First-principles data

compound; space group; case; theory; remark; ΔE_f [eV]
GeIn7Sr2; P-4m2; neutral missing In atom (VIn) (site 3 of 5), 30-atom cell, μ_i = μ_i(pure element); HSE06 hybrid DFT; doubtful: it includes the strain energy of another functional's geometry; 0.14
HfZrCN; P3m1; neutral Hf vacancy (next to 3 C and 3 N), 32-atom cell, from the pure elements; r2SCAN meta-GGA; -; 6.79
CN5Ta5V; P3m1; neutral missing Ta atom (Va_Ta) (site 4 of 5), 48-atom cell, μ_i = μ_i(pure element); PET-OMat-S (machine-learned potential); -; 4.41
As2Ba5Bi; I4/mcm; neutral missing Ba atom (VBa) (4-fold site), 32-atom cell, μ_i = μ_i(pure element); SCAN+rVV10; doubtful: it includes the strain energy of another functional's geometry; 1.03
Mn8NbRu3; P3m1; neutral missing Mn atom (VMn) (site 1 of 4), 36-atom cell, μ_i = μ_i(pure element); AM05; doubtful: it includes the strain energy of another functional's geometry; 2.88
C3NbSiW; P3m1; neutral Si on the W site (SiW), 24-atom cell, μ_i = μ_i(pure element); DFT-LDA; doubtful: it includes the strain energy of another functional's geometry; -0.74
BNi2; Pnma; neutral O interstitial (O_i), Ni-rich limit, 24-atom supercell; DFT-LDA; doubtful: it includes the strain energy of another functional's geometry; -0.10
Cu3SiTe4; I-42m; neutral missing Cu atom (VCu) (site 2 of 2), 32-atom cell, μ_i = μ_i(pure element); HSE06 hybrid DFT; doubtful: it includes the strain energy of another functional's geometry; 1.16
AlGa4In3N8; R3m; neutral missing Ga atom (VGa) (site 2 of 4), 48-atom cell, μ_i = μ_i(pure element); PET-OMat-S (machine-learned potential); -; 6.73
FeRh3Sc4; I4/mmm; neutral Sc on the Rh site (ScRh) (site 2 of 2), 32-atom cell, μ_i = μ_i(pure element); PET-MAD-S 1.6 (machine-learned potential); -; 2.95
In2MoO8Sn; Cmmm; neutral Sn on the In site (SnIn), 24-atom cell, μ_i = μ_i(pure element); r2SCAN meta-GGA; doubtful: a missing or small moment may come from starting with too little spin, or none; -0.25
Pd7Te; Fm-3m; neutral Pd on the Te site (PdTe), Te-rich limit, 32-atom supercell; PET-OMat-S (machine-learned potential); -; 1.16
Ta5TiW6; C2/m; neutral O interstitial (O_i), 24-atom cell, μ_i = μ_i(pure element); r2SCAN meta-GGA; -; -2.83
GeSi3Sn2; P3m1; neutral Si on the Sn site (SiSn) (site 4 of 4), 36-atom cell, μ_i = μ_i(pure element); vdW-DF3-opt1; doubtful: it includes the strain energy of another functional's geometry; -0.19
PdScZn4; F-43m; neutral Pd on the Sc site (PdSc), 24-atom cell, μ_i = μ_i(pure element); HSE06 hybrid DFT; doubtful: it includes the strain energy of another functional's geometry; -0.72
Al7As4GaSb4; R3; neutral native Al interstitial (Al_i), 32-atom cell, μ_i = μ_i(pure element); WC; doubtful: it includes the strain energy of another functional's geometry; 1.76
HfLuO5Sc; Cmc21; neutral missing O atom (VO) (site 1 of 5), 32-atom cell, μ_i = μ_i(pure element); HSE06 hybrid DFT; doubtful: it includes the strain energy of another functional's geometry; 6.76
Mg7Au2In; I4/mmm; neutral Mg vacancy (2-fold site), 50-atom cell, from the pure elements; GAM; doubtful: a label or description may not fit the structure that was computed; 0.90
InTi3; Pm-3n; neutral missing In atom (VIn), Ti-rich limit, 32-atom supercell; HSE06 hybrid DFT; doubtful: it includes the strain energy of another functional's geometry; 3.46
Al3Ga2N5; C2/m; neutral O interstitial (O_i), 40-atom cell, μ_i = μ_i(pure element); rSCAN; doubtful: it includes the strain energy of another functional's geometry; 1.60
AlBa2Te4; P21/m; neutral missing Ba atom (VBa) (9-fold site), 28-atom cell, μ_i = μ_i(pure element); GGA-PBEsol; doubtful; 5.25
Ca2PdPt8Sr; C2/m; neutral Pd on the Pt site (PdPt) (7-fold site), 36-atom cell, μ_i = μ_i(pure element); r2SCAN meta-GGA; -; 0.37
L12 CrNi3; -; neutral O interstitial (O_i), Cr-rich limit, 32-atom supercell; r2SCAN meta-GGA; -; 0.74
B3Cd5ClO9; Cm; neutral missing Cd atom (VCd) (next to 2 Cl and 4 O), 36-atom cell, μ_i = μ_i(pure element); MACE-MPA-0+D3(BJ) (machine-learned potential); -; 3.80